Computed values

1. the gas-phase ligand exchange SiH3N(CH3)2 + SiF4 → SiH2FN(CH3)2 + SiHF3: transition-state theory with Eckart tunneling on PBE0-D3(BJ)//ωB97X-D3(BJ) (remark: not checked against measurements) log₁₀ of the rate coefficient in cm³ molecule⁻¹ s⁻¹ at 100 °C in the high-pressure limit -32.4, log₁₀ of the rate coefficient in cm³ molecule⁻¹ s⁻¹ at 200 °C in the high-pressure limit -28.6, log₁₀ of the rate coefficient in cm³ molecule⁻¹ s⁻¹ at 300 °C in the high-pressure limit -26.2, log₁₀ of the rate coefficient in cm³ molecule⁻¹ s⁻¹ at 400 °C in the high-pressure limit -24.4
2. adsorbate-free Rh(111), S atom (in CH3S; bonded to C, and to 3 Rh of the surface) of reacted MeSH (split into CH3S (on Rh) and H (on Rh)), θ = 1.01 nm⁻²: PBEsol ΔSCF on r²SCAN+rVV10 geometries (remark: not checked against measurements; other products may be lower) core-level S 2p3/2 binding-energy shift (relative to S bonded to H and C in gaseous MeSH, after adding the adsorbate-free surface's work function) -1.14 eV
3. β-Si3N4(0001) with 6.0 NH2 and 6.0 NH per nm², then modified (NH2 replaced by Br: 0.7 per nm²), recoil ejection of SiBr from the surface, surface-normal impulse toward the vacuum on all of SiBr, linked to the slab by 3 Si–N bonds, its Si located 2.30 Å below the uppermost atom, 1.50 nm² cell at 0 K: HSE06 on r²SCAN geometries (remark: not checked against measurements) energy to remove a neutral SiBr fragment to infinity without any relaxation 12.83 eV
4. SiH2Cl2* dissociation into SiH2Cl* and Cl* on Si-terminated TaSi2(10-12) with 17.7 preadsorbed Ta atoms per nm², cell cross-section 1.53 nm^2: r²SCAN+rVV10//rev-vdW-DF2 (remark: the same calculation in rev-vdW-DF2 missed its lab check on clean surfaces' barriers; the layer has a lower arrangement that the search missed; the surface itself rearranges; further bonds break past the saddle) transition-state level on the energy profile, with the gas-phase reactant as zero -3.87 eV
5. β-Ga2O3 (C2/m) with S on 1.11% of the O sites (6.3×10²⁰ cm⁻³), periodic array of neutral dopants, site beside 3 Ga (1 of them tetrahedral), at the undoped r2SCAN lattice, site symmetry m: DFT (r2SCAN) (remark: not checked against measurements) average S nearest-neighbor distance 2.241 Å, shortest distance from S to an atom in its first coordination shell 2.180 Å, largest first-shell S–neighbor separation 2.272 Å, magnitude of the S off-centring from the lattice site 0.42 Å, average nearest-neighbor distance of the replaced atom in the undoped crystal 1.909 Å
6. protolytic elimination of HI from TiI4 + PH3 to form Ti(PH2)I3 in the gas phase: ωB97X-D3(BJ) Δ_rS(298 K, 1 bar) 25.7 J/(mol K), ΔZPE of reaction -7.2 kJ mol⁻¹
7. initially clean TiN(100) in which N is replaced by 3 Cl, 5.6 per square nanometre, recoil ejection of TiCl3 from the surface, surface-normal impulse toward the vacuum on all of TiCl3, linked to the slab by 2 Ti–Cl bonds, its Ti located 1.39 Å below the uppermost atom, 0.71 nm² cell at 0 K: RPBE on r²SCAN geometries (remark: not checked against measurements) energy to remove a neutral TiCl3 fragment to infinity without any relaxation 2.15 eV
8. titanium interstitial (Ti_i) in the vicinity of the Si(001)–SiO2 interface (structural model 2), 1.0 Å into the Si from interface 1, bonded to 3 O + 1 Si at charge +2, bonded to 3 O + 1 Si at charge -1: hybrid DFT (HSE06) (remark: one site in one model) net spin magnetic moment in charge state -1 1 Bohr magnetons, nearest-neighbor distance of the Ti atom, to O, charge state -1 1.796 Å, atomic charge of Ti in the intrinsic atomic orbital basis, charge state -1 1.26 e, Hirshfeld spin population of the most spin-polarized atom, Ti, charge state -1 0.91 Bohr magnetons
9. acac loss from adsorbed Ir(acac)(CO)2, giving Ir(CO)2* and acac*, over Ir(111) at a precoverage of 5.6 CO per nm², 1.61 nm² cell, acac: acetylacetonate: harmonic transition-state theory on RPBE//rev-vdW-DF2 (remark: DFT didn't follow the whole path; may be too fast, as any rise to the separated fragments isn't counted) log10(reaction probability per collision from the gas) at 300 °C, site blocking by the layer ignored -25.8
10. EtSH adsorbed on fluorinated wurtzite ZnO(0001), with 5.6 bridging F per nm², 0.92 intact molecules per nm²: ωB97M-V//r²SCAN+rVV10 (remark: not checked against measurements; the slab has an unscreened polarization field; a bond of the surface opens) adsorption energy (negative if bound) -1.09 eV
11. CHf (Fm-3m), vacancy-mediated Nb diffusion, substitutional on the Hf site, paired with V_Hf: DFT (r2SCAN) Bader atomic charge of niobium in the transition-state configuration 1.78 e, local magnetic moment on Nb in the transition state 0 Bohr magnetons, saddle-point relaxation volume 7.6 Å^3, shortest Nb–C separation in the transition-state geometry 1.96 Å
12. amorphous ternary oxide containing indium and zinc in a mole ratio of 2 to 1, O atom (bonded to 2 In and 3 Zn at 1.95 to 2.64 Å), quenched structure 4, no defects: LAK on r²SCAN geometries (remark: such values missed their lab check; a learned potential made the glass) ¹⁷O quadrupole coupling constant (C_Q) 1.74 MHz
13. clean Si(111) 2×2 adatom reconstruction, band of the symmetric Ge-H stretch of GeH3 bonded to Si (2 modes per cell) at the reacting site after the step Ge2H6(g) → GeH3* + GeH3* (at an adatom and the nearest rest atom (bare Si and bare Si)), supercell cross-section 1.5 nm²: DFT (PBEsol) (remark: the product may have lower forms) average length of the bonds undergoing the stretching vibration 1.538 Å
14. amorphous ternary oxide containing indium and gallium in a mole ratio of 1 to 2, Ga atom (bonded to 4 O; 3.57 Å from the defect) at an O vacancy holding one H (charge -1; as H on metal; the missing O was bonded to 2 In and 2 Ga; nearest metals In at 1.8 Å, Ga at 2.0 Å, In at 2.1 Å, Ga at 2.5 Å and Ga at 3.7 Å): DFT (r2SCAN) (remark: such values missed their lab check; a learned potential made the glass; metals trap two of the electrons, and in HSE06 such forms are almost never as stable as charge +1) ⁷¹Ga quadrupole coupling constant (C_Q) -15.7 MHz, EFG asymmetry parameter η 0.38
15. amorphous SiO2 of ordinary density, built by bond switching, reaction Si-O + H2 → Si-H + H-O of one molecule with one Si-O bond, at one 1.61 Å bond picked as typical, with the attacked Si bonded to 4 O, and the leaving O to 2 Si at an angle of 146° to the bond: rev-vdW-DF2 on r²SCAN+rVV10 geometries (remark: the same calculation in r2SCAN+rVV10 missed its lab check on reaction energies; the glass is a bond-switching model) reaction energy relative to the gas-phase molecule and the pristine glass (negative = exothermic) 1.59 eV
16. AlAs (F-43m), substitutional Zn on the Al site at the Al-core 30° Shockley partial, Burgers vector 1/6⟨112⟩, line along ⟨110⟩, glide plane (111), core structure: glide set, with its core atoms paired along the line, one defect per 16.1 Å of line: DFT (r2SCAN) (remark: this method missed its lab check in Si; includes the potential of a charged line, which depends on the cell) defect–dislocation binding energy at midgap E_F, q = +1 at the core and q = -1 in the bulk, positive for attraction 0.68 eV, defect–dislocation binding energy for q = -1, positive for attraction -0.03 eV
17. wurtzite AlN (P63mc), Ga_Al–V_N pair, M_tot = 0 μ_B at q = +1, M_tot = 1 μ_B at q = 0: DD-r²SCAN + one-dimensional multiphonon theory with HSE06 coupling (remark: from an extrapolated curve; other routes probably dominate; such values missed their lab check badly, and real capture can be far faster) σ_n (direct multiphonon, 300 K, q = +1) 2e-18 cm²
18. amorphous In-Ga-Zn oxide (In:Ga:Zn = 1:2:1), In atom (bonded to 4 O and 1 H; to 5 O without the defect; 2.26 Å from the defect) at an O vacancy holding one H (charge +1; as H on metal; the missing O was bonded to 2 In and 1 Ga; nearest metals Ga at 1.9 Å, In at 2.3 Å, In at 2.3 Å, Zn at 3.0 Å and In at 3.7 Å): DFT (r2SCAN) (remark: not checked against measurements; a learned potential made the glass; without the cell's charged background, about 0.2 eV higher per unit of positive charge; with the core hole its sign may differ) In 1s XPS binding energy shift (initial-state approximation) referenced to the mean of all In sites in the defect-free film 0.63 eV, initial-state indium 1s core-electron binding energy minus that of the same atom without the defect 0.56 eV
19. h-BN (P63/mmc), N_B–H_i pair, at the measured lattice, charge +1, atom: N with 1 H at 1.05 Å and 3 N at 1.47 Å, part of the defect: DFT (r2SCAN) QTAIM atomic charge of N in the ground state -0.18 e, change in N Bader charge relative to the perfect crystal 2.04 e
20. cyclo[CCCHCHCHCH]* → cyclo[CCCCHCHCH]* + H* step on C54-TiSi2(131) (Si/Ti termination, axes a < b < c): harmonic transition-state theory on optB88-vdW//rev-vdW-DF2 (remark: the same calculation in rev-vdW-DF2 missed its lab check on barriers) 200 °C forward rate constant, log10(k/s⁻¹) 0.0, 300 °C forward rate constant, log10(k/s⁻¹) 2.3, 400 °C forward rate constant, log10(k/s⁻¹) 4.0, log10 of the reverse rate coefficient in s⁻¹ per surface site at 300 °C, for unit coverages of the reacting species 6.3
21. corundum (Al2O3), Cl_O–N_O pair, charge +1, spin 1/2, about C1 symmetry, nucleus: Al with 4 O at 1.75 to 2.13 Å, 1 N at 2.02 Å and 1 Cl at 2.15 Å, 2.02 Å from the atom with the most spin: hybrid DFT (HSE06) (remark: the isotropic part lacks core polarization) ²⁷Al isotropic hyperfine coupling constant 1.77 MHz, ²⁷Al dipolar hyperfine coupling b (A_∥ = a_iso + 2b) 2.89 MHz
22. ZnInGaO4 (R3m), Ce on Zn's site, ordered model, charge +2: DFT (PBEsol) (remark: its small supercell probably lowers the symmetry) d(Ce–O) for the 5th nearest O atom 2.43 Å, Ce–O stretching force constant for the 5th nearest O atom 2.7 eV/Å²
23. Mg substituting for Mo at the coincidence interface of tetragonal MoSi2(110) with Ti-terminated TiN(111), one solute atom per 0.71 nm², matched at 4:9 surface cells, rotated by 0.1°, TiN strained by 0.9% and 0.6%: DFT (PBEsol) (remark: the same calculation in r2SCAN missed its lab check; an idealized interface, with no sites tried inside the TiN; the conductor would break within itself first) Rice-Wang change in work of separation per solute atom, solute on the MoSi2 fracture surface (negative if embrittling) -1.61 eV
24. amorphous In-Ga-Zn-O (In:Ga:Zn = 2:1:1), O atom (bonded to 4 In; 3.34 Å from the defect) at an O vacancy (charge 0; the missing O was bonded to 1 In, 2 Ga and 1 Zn; nearest metals Ga at 1.6 Å, Ga at 1.6 Å, In at 2.2 Å, Zn at 2.4 Å and In at 3.7 Å): LAK on r²SCAN geometries (remark: such values missed their lab check; a learned potential made the glass; the sign means little, as η is near 1) ¹⁷O quadrupole coupling constant (C_Q) 1.73 MHz
25. zircon (O4SiZr), N_O defect, total magnetization (μB): 0 for q = +5, 1 for q = +4, metastable minimum for q = +4: hybrid DFT (HSE06) (remark: it has rearranged away from the named sites; the same atoms are lower as another defect; an unsure charge correction) mass-weighted displacement ΔQ between charge states +5 and +4 9.57 amu^½ Å, largest atomic displacement between the +5 and +4 charge states 1.31 Å
26. HfZrO4 (Pc), C on O's site next to interstitial H, on the O site with 2 Hf + 1 Zr neighbours at a mean 2.11 Å, net spin 1 μB at charge +2 and 0 μB at charge +1, in a metastable form at charge +1: HISS (remark: it has rearranged away from the named sites; one charge is never the lowest (negative U)) mass-weighted displacement ΔQ between charge states +2 and +1 2.12 amu^½ Å, largest atomic displacement between the +2 and +1 charge states 0.22 Å
27. Al3Ir (P63/mmc), free-standing 0.82 nm diameter [0001] nanowire, 27 atoms per repeat, as Al20Ir7, 300 K, current along the wire: DFT (r2SCAN) (remark: not checked against measurements; partly reconstructed from the ideal cut) Sharvin conductance 2.14 G₀, ballistic conductance per unit cross-sectional area 0.311 ×10¹⁵ S/m², ballistic G/A as a fraction of the bulk value 0.935, bulk-normalized conductivity (CRTA, same τ as bulk) 0.761
28. the reaction AlH(CH3)2* → Al(CH3)2* + H* on Al-terminated Al3Ti(110) precovered with 15.0 F per nm², 1.4 nm² cell: harmonic transition-state theory on rev-vdW-DF2 (remark: this method missed its lab check on clean surfaces' barriers; the surface itself rearranges; an adsorbed state may be short-lived; the layer has a lower arrangement that the search missed; the saddle has no imaginary mode on a rigid slab; may include a further rebuilding of the surface) 200 °C forward rate constant, log10(k/s⁻¹) 10.5, 300 °C forward rate constant, log10(k/s⁻¹) 10.9, 400 °C forward rate constant, log10(k/s⁻¹) 11.2
29. bromellite (BeO), Cd_Be defect: r²SCAN with HSE06 band edges + a polaron self-interaction correction (remark: the host's gap may be too narrow) E(+/0) - E_VBM 1.04 eV, donor ionization energy (+/0) 8.53 eV
30. initially clean Au(111) after adsorption of 10.3 Cl atoms per nm², reaction 1/2 Cl2(g) → Cl(surface), 0.87 nm^2 surface supercell: RPBE//r²SCAN+rVV10 (remark: r2SCAN+rVV10 missed its lab check; a rebuilt layer, which a real surface needn't reach) mean ΔE_rxn from zero up to this coverage -0.41 eV, average reaction energy from 6.9 per nm² to this coverage -0.16 eV
31. clean InP(110) slab, reaction Ga(C2H5)3(g) → Ga(C2H5)2* + C2H5* (dissociative adsorption; Ga(C2H5)2 goes to the P atom and C2H5 to the In atom) at two bonded surface atoms (bare In and bare P), slab area 1.47 nm² per cell: rev-vdW-DF2//r²SCAN+rVV10 (remark: not checked against measurements) binding energy of the reactant to the surface (negative if bound) -1.34 eV, energy change on forming the product from the separated reactants -1.34 eV
32. gaseous GeCl4(NHMe2), name: tetrachloro(dimethylamine)germanium: binary-encounter-Bethe (BEB) theory on Hartree-Fock orbitals with an ωB97M-V threshold (remark: this method missed its lab check) σ_max (total electron-impact ionization) 22.7 Å²